Calculated properties

Within r2SCAN+rVV10, C₃H₃AgN₂O₃S in P2₁/c is found to have a B_0 of 35 GPa.
Sr₅P₃F in P6₃/mcm was studied in r2SCAN+rVV10, where its electron effective mass equals 0.81 mₑ.
Rh₅Cu₂SiB₂ in P4/mbm was studied in r2SCAN, where its ε_2 at 0.5 eV excluding the intraband (Drude) term equals 87, its ε_2 at 0.75 eV excluding the intraband (Drude) term equals 55, its ε_2 at 1 eV excluding the intraband (Drude) term equals 29, its ε_2 at 1.25 eV excluding the intraband (Drude) term equals 21, its ε_2 at 1.5 eV excluding the intraband (Drude) term equals 18 and its ε_2 at 2 eV excluding the intraband (Drude) term equals 17.
LaFeSi in P4/nmm was studied in r2SCAN, where its theoretical energy gap equals 0.0 eV.
Within r2SCAN+U shifted to the HSE06 gap, Bi2ScCrO6 in P21/c is found to have a direct absorption onset at α = 1 μm⁻¹ of 3.81 eV, a theoretical excess of the optical onset over the energy gap of 0.43 eV, a direct absorption onset at α = 10 μm⁻¹ of 4.02 eV, an optical absorption coefficient for vertical transitions at a wavelength of 589 nm of 0.00 per μm and an ideal solar conversion efficiency of a 0.5 micron thick PV cell without phonon-assisted absorption of 0.2 %.
Within r2SCAN, Sc₂NiPt₃Ga₂ in P3m1 is found to have a C_abs/V of a small sphere in water (400–700 nm) of 17 μm²/μm³ and a C_abs/V of a small sphere in water (700–1350 nm) of 6.1 μm²/μm³.
Zn₃P₂S₈ in P4̄n2 was studied in r2SCAN, where its average Zn Bader charge equals 0.97 e, its average P Bader charge equals 1.57 e and its average S Bader charge equals -0.76 e.
Sb-121 Moessbauer spectrometry of Sr₄SbAsO in I4mm was studied in r2SCAN+rVV10, where its Sb IS vs. InSb equals 1.67 mm/s, its electric quadrupole interaction parameter eQV_zz for antimony equals 1.49 mm/s, its zz component of the Sb electric-field-gradient tensor in its principal axis system equals -3.40 ×10²¹ V/m² and its electric field gradient asymmetry η at the antimony nucleus equals 0.00.
Within r2SCAN, Rh₃IrZn₂ in P4/mmm is found to have a resistivity–mean free path product along the worst axis of 13.6 ×10⁻¹⁶ Ω m².
Within r2SCAN, Mg6MnRh5 in Cmmm is found to have a resistivity–mean free path product along the worst axis of 19.5 ×10⁻¹⁶ Ω m².
NiRh₄Zn₅ in P4/mmm was studied in r2SCAN, where its bare conduction-electron plasma energy E_p equals 5.90 eV, its smallest principal value of unscreened ħω_p equals 4.79 eV, its lowest plasmon excitation energy equals 18.70 eV, its −ε′/ε″ (633 nm) equals 0.19, its fraction of incident sunlight absorbed by an opaque specimen equals 36 % and its visible light transmittance of a 10 nm film equals 30 %.
MoAl₂ in Cmcm was studied in r2SCAN, where its ε_2 at 0.5 eV excluding the intraband (Drude) term equals 13, its ε_2 at 0.75 eV excluding the intraband (Drude) term equals 23, its ε_2 at 1 eV excluding the intraband (Drude) term equals 18, its ε_2 at 1.25 eV excluding the intraband (Drude) term equals 14, its ε_2 at 1.5 eV excluding the intraband (Drude) term equals 13 and its ε_2 at 2 eV excluding the intraband (Drude) term equals 14.
La5Au2Sn in I4/mcm was studied in r2SCAN, where its d_NN(La–Au) equals 3.19 Å and its d_NN(La–Sn) equals 3.48 Å.
Within r2SCAN, Na3Pu2ZrS6 in C2/m is found to have a Fermi-level density of states g(E_F) in the presence of SOC of 0.38 per eV per atom.
Within r2SCAN, Pd₄Pt₄Al in I4/mmm is found to have a bare conduction-electron plasma energy E_p of 5.97 eV, a smallest principal value of unscreened ħω_p of 5.68 eV, a lowest plasmon excitation energy of 22.59 eV, a −ε′/ε″ (633 nm) of 0.93, a fraction of incident sunlight absorbed by an opaque specimen of 25 % and a visible light transmittance of a 10 nm film of 23 %.
Within r2SCAN, Mg₈RhZn₂ in C2/m is found to have a stiffness matrix element C46 of 2.2 GPa.